Simulation summary

| compound | system | method | remark | mean bond length of O bound to 4 cations (at the surface) [Å] | mean Bader charge of O bound to 4 cations (at the surface) [e] | mean bond length of OH bound to 2 cations (at the surface) [Å] | mean Bader charge of OH bound to 2 cations (at the surface) [e] |
|---|---|---|---|---|---|---|---|
| freestanding (100)-oriented antipolar Pbca HfO₂ thin film with a thickness of 6 cation layers | indexed in a 10.0 × 5.2 × 5.0 Å basis, double-sided NH₃ adsorption, 2 per side per 26 Å² cell | r²SCAN+rVV10 | not checked against measurements | 2.18 | -1.34 | 2.15 | -0.73 |
| t-Hf₀.₅Zr₀.₅O₂ (110) slab in vacuum (P42/nmc, 8 cation layers) | 2 H₂O adsorbed on each side of the slab per 26 Å² cell, Hf and Zr on alternating planes, indexed to a 3.6 × 3.6 × 5.2 Å bulk cell | r²SCAN+rVV10 | not checked against measurements; it may have no barrier to the lower form; only metastable | 2.23 | -1.33 | 2.22 | -0.68 |